Computed values

Crystal	Symmetry	Case	Functional	Result
BaMgNi5P2	P4/mmm	-	DFT (PBEsol)	density of states within about 0.2 eV of the Fermi energy 0.654 states/eV per atom
Nb3Mo3PbGe	R3	+1% uniaxial strain along [0001]	OFR2	density of states within about 0.2 eV of the Fermi energy 0.448 states/eV per atom
trigonal Al2Cd2Se3Te2	No. 164	-	DFT (r2SCAN)	calculated direct gap E_g,dir 1.454 eV
rhombohedral CdBaPCl	No. 160	-	DFT (PBEsol)	lowest Γ-point phonon frequency excluding acoustic modes (imaginary reported as negative) 73.88 1/cm; ⟨ε_∞⟩ 7.162; directionally averaged long-wavelength refractive index 2.676
triclinic C22H25Br2NO2S2Pb	No. 2	-	r2SCAN+D3(BJ)	reciprocal of the direction-averaged inverse hole effective mass 3.990 m0
Heusler SnRu2Zr	-	-	PET-OMat-S (machine-learned potential)	G_H 101.7 GPa; VRH-averaged elastic modulus E 258.3 GPa; elastic constant C11 325.6 GPa; elastic constant C12 118.9 GPa; elastic constant C44 100.5 GPa; Poisson's ratio ν_H in the Hill approximation 0.271
CaNi3Si2	P6/mmm	-	DFT (PBEsol)	elastic constant C33 310.7 GPa; elastic constant C44 92.49 GPa; Poisson's ratio ν_H in the Hill approximation 0.268; isotropic aggregate V_P 6.669 km s⁻¹; isotropic aggregate V_S 3.754 km s⁻¹; Θ_D (elastic) 520.0 K
tetragonal Ni15CoFe4	No. 123	-	DFT (PBEsol)	compression modulus 227 GPa